Calculated properties

O5TaV [P21/c, No. 14] / r²SCAN+U+rVV10 / heat of formation: -2.73 eV per atom
AgAlGaNaO4 [P3m1, No. 156] / DFT-HSE06 / calculated smallest direct band-gap energy E_g,dir: 4.42 eV
IrLiSbSc [F-43m, No. 216] / Meep, on r²SCAN with the gap of HSE06 / ER of the wire-grid polarizer (WGP) at 365 nm: 41.2 dB / TM transmittance of the wire-grid polarizer at 365 nm: 62 %
Bi2In [P-3m1, No. 164] / DFT (LDA) / heat of formation: 0.04 eV per atom
AlIn3Li4Si4 [P-43m, No. 215], carriers: holes / a thermal average over PBEsol's bands (fitted to HSE06's, with spin-orbit coupling) / valence-band conductivity effective mass based on HSE06 bands: 0.291 m_e
Al3Ca2N21Zr16 [R3m, No. 160] / DFT-r2SCAN / incompressibility: 232 GPa
Cs4GeSnTe8Zn2 [Cc, No. 9], temperature: 300 / r²SCAN+rVV10 / largest principal value of the r2SCAN BTE lattice thermal conductivity tensor at room temperature: 0.32 W m-1 K-1 / isotropic average of the lattice thermal conductivity tensor at room temperature without isotopic disorder (phonon Boltzmann equation, r2SCAN meta-GGA): 0.27 W m-1 K-1 / relative weight of four-phonon processes in the scattering of heat-conducting phonons at room temperature (r2SCAN Boltzmann transport): 20.1 % / phonon MFP at 50% of cumulative κ_L at room temperature from the Boltzmann transport equation with r2SCAN: 12.3 nm / r2SCAN phonon thermal conductivity in the a direction at room temperature from Boltzmann transport theory: 0.31 W m-1 K-1 / lattice thermal conductivity along the b axis at room temperature (BTE, r2SCAN): 0.32 W m-1 K-1
TlBiTe2 [P63/mmc] / DFT-HSE06 (remark: without spin-orbit coupling) / calculated band-gap energy: 0.94 eV
Be2GeO4 [R-3, No. 148] / DFT-HSE06 / heat of formation: -2.39 eV per atom
MgNiO2 [P4/nmm, No. 129] / r²SCAN+U / average volume per atom: 9.2 Å3/atom
NaZnSb [Pbca], (011) surface / DFT-r2SCAN / surface energy σ: 0.42 J/m^2
TbRh3B2 [P6/mmm] / r²SCAN+rVV10 / maximum plasma frequency: 7.55 eV / plasma frequency ratio (largest/intermediate): 2.5
CaNb2O6 [P-3, No. 147] / DFT-r2SCAN / volumetric mass density: 4.46 g/cm³ / formation energy ΔE_cp relative to the most competing phases: 36 meV per atom / cohesive energy E_c: 6.63 eV per atom; vs measured: CaNb2O6 (fersmite, Pbcn): density 4.79 g/cm³ (natural mineral, about 6 wt% rare-earth oxides and 2 wt% TiO2)
AgBeAuSiTe4 [I-4], temperature: 600, bands: hse06, carriers: electrons, doping: 19 / AMSET without the carriers' screening of phonons (r²SCAN's bands fitted to HSE06's, with spin-orbit coupling) / electron POP scattering rate at 600 K (undoped crystal): 46.6 per ps / AMSET thermopower at n = 10¹⁹ cm⁻³ and T = 600 K: -284 μV K⁻¹
AcAs [Fm-3m, No. 225] / r²SCAN+rVV10 / volumetric mass density: 7.59 g/cm³ / formation energy ΔE_cp relative to the most competing phases: -429 meV per atom / cohesive energy E_c: 5.23 eV per atom
AlB2InO6 [R-3, No. 148] / DFT-r2SCAN / volumetric mass density: 4.72 g/cm³ / formation energy ΔE_cp relative to the most competing phases: -7 meV per atom / cohesive energy E_c: 6.17 eV per atom
MnO2Tl [P-1, No. 2] / DFT-r2SCAN / modulus of rigidity: 12 GPa / tensile modulus: 32 GPa
TeO2 [I41md] / DFT-HSE06 / calculated band-gap energy: 4.31 eV; vs measured: TeO2 (amorphous): optical gap 3.37 eV
CuO4PbSiTl [Pc, No. 7] / r²SCAN+U / volumetric mass density: 7.12 g/cm³ / formation energy ΔE_cp relative to the most competing phases: 32 meV per atom
La2Sn2O7 [Fd-3m] / DFT-r2SCAN / largest principal value of the r2SCAN BTE lattice thermal conductivity tensor at room temperature: 7.41 W m-1 K-1
B2HoNi2Ru [Cmmm, No. 65] / DFT-PBEsol / heat of formation: -0.59 eV per atom
Ga2LiNi [P4/mmm, No. 123] / r²SCAN+rVV10 / volumetric mass density: 6.70 g/cm³ / formation energy ΔE_cp relative to the most competing phases: 75 meV per atom / cohesive energy E_c: 3.47 eV per atom / N(E_F): 0.24 per eV per atom
KMgAlP2 [P3m1], temperature: 300 / Boltzmann equation in the hybrid HSE06 / average lattice thermal conductivity at room temperature from the Boltzmann transport equation (HSE06): 5.79 W m-1 K-1 / lattice thermal conductivity along the least conductive direction at room temperature (BTE, HSE06): 2.28 W m-1 K-1 / max-to-min anisotropy ratio of the phonon thermal conductivity at room temperature from HSE06 BTE calculations: 3.30 / average phonon linewidth as a percentage of frequency at room temperature from a BTE calculation at the HSE06 level: 1.24 % / relative coherence contribution to the lattice thermal conductivity at room temperature (BTE, HSE06): 1.63 %
Ge3MgO6 [P312, No. 149] / DFT-HSE06 / calculated band-gap energy: 4.12 eV
AlBS3 [C2/m, No. 12] / DFT-r2SCAN / volumetric mass density: 1.97 g/cm³ / formation energy ΔE_cp relative to the most competing phases: 55 meV per atom / cohesive energy E_c: 4.55 eV per atom
Au2Li3Sn2 [P-4m2, No. 115] / DFT-r2SCAN / incompressibility: 64 GPa
Fe2MoO6 [Pbcn, No. 60] / r²SCAN+U / volumetric mass density: 5.32 g/cm³ / formation energy ΔE_cp relative to the most competing phases: 36 meV per atom
Cd2ISb (102) [I-42d, No. 122] / r²SCAN+rVV10 / surface energy σ: 0.36 J/m^2
MgNa2Sn [P63/mmc, No. 194] / DFT-HSE06 / calculated smallest direct band-gap energy E_g,dir: 0.50 eV
BaSb2Zn2 [Pnma, No. 62] / DFT-r2SCAN / average volume per atom: 27.9 Å3/atom
CaN2W [P21/m, No. 11] / DFT-HSE06 / calculated band-gap energy: 0.00 eV
NiPbTh [F-43m, No. 216] / DFT-r2SCAN / heat of formation: -0.57 eV per atom